Computed values

monoclinic HfZrO4 (HZO) (#7), magnesium at the hafnium position, polar orthorhombic phase, Hf and Zr in alternate (001) planes, charge -1, spin 1/2, about C1 symmetry, nucleus: Mg with 6 O at 2.10 to 2.21 Å, part of the defect, 2.11 Å from the atom with the most spin by r2SCAN on HSE06 geometries => ²⁵Mg quadrupolar coupling constant CQ 4.88 MHz, Voronoi atomic spin population ρ -0.005 electrons